Computed values

Crystal  System  Theory  Remark  Result
substitutional Si on the Al site at the NiAl(110)/Ru(0001) coincidence interface  areal solute density 1/0.93 nm⁻², commensurate 8:15 surface cells, θ = 30°, ε(Ru) = -0.2%, -2.2%  RPBE  not checked against measurements; an idealized interface, with no sites tried inside the Ru  lowest segregation energy, referenced to a substitutional site in bulk NiAl (negative values favour segregation) -0.23 eV
P_Al substitutional defect at the Σ9 (221)[1-10] symmetric tilt GB in NiAl (CsCl type)  A = 0.74 nm² per solute  RPBE  not checked against measurements  lowest segregation energy, referenced to a substitutional site in bulk NiAl (negative values favour segregation) -0.93 eV
substitutional S on Al sites at the NiAl(110)/TaN(0001) interface (WC-type TaN, Ta-terminated)  one solute atom per 1.51 nm², with TaN strained 1.5% and -0.6% to fit a 13:20 surface-cell match at 16.1° rotation  DFT-PBEsol  not checked against measurements; an idealized interface, with no sites tried inside the TaN  lowest segregation energy, referenced to a substitutional site in bulk NiAl (negative values favour segregation) -1.88 eV
Si substituting for Ni at the coincidence interface of NiAl(110) with Si-terminated 3C-SiC(111)  substitutional on Ni (0.9 Å from the interface plane, one solute per 1.16 nm²), 10:14 commensurate cells, misorientation 10.9°, SiC strains 1.4% and -0.6%  DFT-r2SCAN  not checked against measurements; an idealized interface, with no sites tried inside the SiC  energy change on moving the solute from a substitutional site in bulk NiAl to the segregation site -0.59 eV